{"formula": "zircon-type LuVO4", "sg": "I41/amd", "xc": "hybrid DFT (HSE06)", "formation energy [eV/atom]": -3.15}
{"formula": "orthorhombic ZrClBr2", "sg": "Cmcm, #63", "xc": "rev-vdW-DF2", "density of states within about 0.4 eV of the Fermi level [states/eV per atom]": 0.690}
{"formula": "IrNi3Si2", "sg": "Pmc21", "xc": "DFT (LDA)", "density of states within about 0.4 eV of the Fermi level [states/eV per atom]": 0.314}
{"formula": "CsRbAg6Te4", "sg": "C2/m", "xc": "DFT-PBEsol", "volume [Å³/atom]": 35.6}
{"formula": "CsBF4", "sg": "Pnma", "case": "Rb substituting for Cs, 1 in 4", "xc": "SCAN+rVV10", "remark": "doubtful: it includes the strain energy of another functional's geometry", "substitution energy [eV]": 0.10}
{"formula": "orthorhombic YScSb2", "sg": "Pmmn, #59", "case": "(0 1 0) surface, t_film = 12.0 Å", "xc": "hybrid DFT (HSE06)", "computed band gap [eV]": 0.00}
{"formula": "hexagonal Ag3Cu", "sg": "P-6m2, #187", "case": "(11-20) surface, t_film = 4.2 Å", "xc": "DFT (r2SCAN)", "remark": "doubtful", "work function [eV]": 4.28}
{"formula": "trigonal Ge9Si2C", "sg": "P3m1, #156", "case": "neutral germanium vacancy (V_Ge) (site 7 of 9), 48-atom cell, μi = μi(pure element)", "xc": "hybrid DFT (HSE06)", "remark": "doubtful: it includes the strain energy of another functional's geometry", "formation energy [eV]": 2.17}
{"formula": "trigonal Hf4S2Se5Te", "sg": "P3m1, #156", "case": "neutral sulfur vacancy (V_S) (site 1 of 2), 48-atom cell, μi = μi(pure element)", "xc": "r²SCAN+D3(BJ)", "formation energy [eV]": 4.94}
{"formula": "rhombohedral Pd3Tl2S2", "sg": "R-3m, #166", "case": "neutral interstitial nitrogen atom (N_i), 28-atom supercell", "xc": "MVS", "density of states within about 0.4 eV of the Fermi level [states/eV per atom]": 0.454}
{"formula": "orthorhombic Sr3Mg2Au3Sn", "sg": "Amm2, #38", "case": "(0 1 0) surface, t_film = 13.5 Å", "xc": "r²SCAN+D3(BJ)+SOC", "remark": "doubtful: it includes the strain energy of another functional's geometry", "surface energy [J/m2]": 1.00}
{"formula": "tetragonal YRhAu2", "sg": "I4/mmm, #139", "case": "(1 0 0) surface, t_film = 4.0 Å", "xc": "DFT (r2SCAN)", "work function [eV]": 3.74}
{"formula": "Hf3Nb2C3N2", "case": "(110)-oriented film, about 9 Å thick, orientation given in the ordered crystal's axes, with boron in place of the outermost carbon", "xc": "DFT-PBEsol", "work function [eV]": 3.92}
{"formula": "zinc-blende MgSe", "sg": "F-43m", "case": "Mo substituting for Mg, 1 in 27", "xc": "AM05", "net spin moment of the cell [μB]": 4.002, "largest spin moment on one atom [μB]": 3.026}
{"formula": "monoclinic Sr3Ga3Al2", "sg": "P2_1/m, #11", "case": "neutral strontium vacancy (V_Sr) (15-fold site), 32-atom supercell", "xc": "DFT-PBEsol", "density of states within about 0.4 eV of the Fermi level [states/eV per atom]": 0.446}
{"formula": "Li4OsH6", "sg": "R-3c", "case": "neutral Os-on-Li antisite (6-fold site), 44-atom cell", "xc": "DD-RSH-CAM", "remark": "doubtful", "computed widest gap near the Fermi level [eV]": 2.262}
{"formula": "monoclinic Sr4BiBr5", "sg": "C2/m, #12", "case": "neutral bromine vacancy (V_Br) (site 2 of 3), 30-atom supercell", "xc": "AM05", "remark": "doubtful: a missing or small moment may come from starting with too little spin, or none", "net spin moment of the cell [μB]": 0.000, "largest spin moment on one atom [μB]": 0.000}
{"formula": "tetragonal Sr2MoWO8", "sg": "I-4m2, #119", "xc": "hybrid DFT (HSE06)", "formation energy [eV/atom]": -2.63}
{"formula": "2H ε-GaSe", "case": "magnesium substitutional on selenium (Mg_Se) (site 2 of 2), site fraction 1/16", "xc": "PET-OMat-S (machine-learned potential)", "remark": "doubtful: it includes the strain energy of another functional's geometry", "substitution energy [eV]": 2.54}
{"formula": "Ga4BNP4", "sg": "Cm", "case": "(010) surface, 5.4 Å film", "xc": "hybrid DFT (HSE06)", "computed band gap [eV]": 1.12}
{"formula": "cubic TiMnFeAl", "sg": "F-43m, #216", "case": "cadmium substitutional on aluminum (Cd_Al), site fraction 1/8", "xc": "DFT (r2SCAN)", "remark": "doubtful", "density of states within about 0.4 eV of the Fermi level [states/eV per atom]": 0.593, "spin polarisation near the Fermi level [%]": -14.75, "net spin moment of the cell [μB]": 33.15, "largest spin moment on one atom [μB]": 3.407}
{"formula": "rhombohedral Ti3CuAg2S8", "sg": "R-3m, #166", "xc": "PET-MAD-S 1.6 (machine-learned potential)", "elastic constant C44 [GPa]": 2.88, "highest zone-centre vibration of the computed cell [cm⁻¹]": 371.4, "energy of mixing from Ti3Cu3S8 and Ti3Ag3S8 in the R-3m structure [meV/atom]": 5.185, "Poisson's ratio (Hill average)": 0.442, "longitudinal speed of sound in a polycrystal [km/s]": 4.858, "transverse speed of sound in a polycrystal [km/s]": 1.572}
{"formula": "monoclinic Y2O3", "case": "hydrogen substitutional on oxygen (H_O) (site 5 of 5), site fraction 1/18", "xc": "r²SCAN+D3(BJ)", "net spin moment of the cell [μB]": 1, "largest spin moment on one atom [μB]": 0.039}
{"formula": "PdNiZnIn", "sg": "F-43m", "case": "(110) surface, 10.9 Å film", "xc": "vdW-DF-cx", "remark": "doubtful: it includes the strain energy of another functional's geometry", "surface energy [J/m2]": 1.35}